formula, space group, case, functional, result
ordered Sn0.75Ge0.25O2, "C2/m, monoclinic", "(001) biaxial strain, ε∥ = +3%, ε⊥ = 0", rigid-ion Morse (force field), "energy relative to the unstrained cell 31.28 meV/atom; mean in-plane stress, positive in tension 13.83 GPa"
GeSi2, "I-4m2, tetragonal", "(001) biaxial strain, ε∥ = +1%, ε⊥ = 0", Tersoff (force field), "energy relative to the unstrained cell 2.629 meV/atom; mean in-plane stress, positive in tension 1.978 GPa"
WPt, "P4/mmm, tetragonal", -1.5% [110] uniaxial strain, EAM (force field), "energy relative to the unstrained cell -0.167 meV/atom; uniaxial stress, positive in tension 0.229 GPa"
MoW2O9, Cmmm, +1.5% uniaxial strain along [001], DFT (PBE), "energy relative to the unstrained cell 5.195 meV/atom; uniaxial stress, positive in tension 7.393 GPa"
Ba2InBi, "Amm2, orthorhombic", shear strain of +3.6% between the [100] and [001] directions, PET-OMAD-S (machine-learned potential), energy relative to the unstrained cell 1.157 meV/atom; shear stress 0.263 GPa
GeSi3C3Sn, "C2, monoclinic", +4.5% (001) biaxial strain, DFT (PBEsol), "energy relative to the unstrained cell 46.11 meV/atom; mean in-plane stress, positive in tension 11.36 GPa"
2H-WSe2, P63/mmc, -2.4% biaxial strain in the (0001) plane, GFN1-xTB (tight binding), "energy relative to the unstrained cell 14.35 meV/atom; mean in-plane stress, positive in tension -5.294 GPa"
ZrSnSe4, -, "ultrathin sheet, uniaxial strain of -0.5% parallel to the shortest primitive vector", PET-OMAD-S (machine-learned potential), "energy relative to the unstrained cell 0.184 meV/atom; uniaxial stress, positive in tension -0.288 N/m"
zinc-blende InAs, -, +1.2% (111) biaxial strain, CHGNet 0.3.0 (machine-learned potential), "energy relative to the unstrained cell 1.016 meV/atom; mean in-plane stress, positive in tension 0.433 GPa"
zinc-blende BP, "F-43m, cubic", -0.5% [111] uniaxial strain, DFT (PBEsol), "energy relative to the unstrained cell 0.382 meV/atom; uniaxial stress, positive in tension -2.076 GPa"
ordered Ga0.75In0.125Al0.125N, "P-42m, tetragonal", +1% (001) biaxial strain, GFN1-xTB (tight binding), "energy relative to the unstrained cell 1.136 meV/atom; mean in-plane stress, positive in tension 1.357 GPa"
Mg2LaTaO6, R-3, +2% biaxial strain in the (0001) plane, MACE-MPA-0 (machine-learned potential), "energy relative to the unstrained cell 10.28 meV/atom; mean in-plane stress, positive in tension 6.088 GPa"